Simulation summary

* GaBNAs [#26]: DFT (PBEsol) formation energy -0.20 eV atom⁻¹
* KBr2Cl [#166]: hybrid DFT (HSE06) formation energy -0.94 eV atom⁻¹
* NiAuIn2 [#160]: AM05 (remark: doubtful: it includes the strain energy of another functional's geometry) formation energy 0.15 eV atom⁻¹
* InGaAlBSb4 [#6]: WC (remark: doubtful: it includes the strain energy of another functional's geometry) formation energy 0.15 eV atom⁻¹
* BaMgAgGe2 [#119]: DFT (r2SCAN) formation energy -0.48 eV atom⁻¹
* TaNbPd4 [Pmmm]: PET-OMAD-S (machine-learned potential) formation energy -0.48 eV atom⁻¹
* NaPbSeCl [#160]: MS2 formation energy -1.14 eV atom⁻¹
* BaCoSiO6 [#149]: DFT-LDA (remark: not the ground state; doubtful) formation energy -2.22 eV atom⁻¹
* Mg3TiRh4 [#166]: SCAN (remark: doubtful: it includes the strain energy of another functional's geometry) formation energy -0.77 eV atom⁻¹
* AuGaI4 [#82]: DFT (PBEsol) formation energy -0.50 eV atom⁻¹
* LaCoGe3 [#107]: DFT (PBEsol) formation energy -0.69 eV atom⁻¹
* K2Li2PbO4 [#12]: MACE-MPA-0 (machine-learned potential) formation energy -1.57 eV atom⁻¹
* Hf3NbPd8 [#71]: BEEF-vdW formation energy -0.67 eV atom⁻¹
* C7Si [#160]: mBEEF (remark: doubtful: it includes the strain energy of another functional's geometry) formation energy 0.34 eV atom⁻¹
* KCdP [#129]: TM formation energy -0.37 eV atom⁻¹
* Ti3IrAgIn3 [P-6]: BEEF-vdW formation energy -0.25 eV atom⁻¹
* Zr6Cr3IrPt2 [Cmmm]: PET-OMat-S (machine-learned potential) formation energy -0.44 eV atom⁻¹
* Cu2ZnGeSe2STe [P1]: WC (remark: doubtful: it includes the strain energy of another functional's geometry) formation energy -0.31 eV atom⁻¹
* Zn2SnSiBiAs3 [#1]: SevenNet-l3i5 (machine-learned potential) formation energy -0.08 eV atom⁻¹
* RuGe2Al6 [#189]: PET-OMat-S (machine-learned potential) formation energy -0.17 eV atom⁻¹
* NbRu2Ti [#225]: r2SCAN-L formation energy -0.49 eV atom⁻¹
* Mo2CuAl9 [#149]: PET-MAD-S 1.6 (machine-learned potential) formation energy -0.21 eV atom⁻¹
* Ta3NbAs4S4 [Pm]: BEEF-vdW formation energy -0.48 eV atom⁻¹
* TaW2Mo3 [#123]: PET-MAD-S 1.6 (machine-learned potential) formation energy -0.08 eV atom⁻¹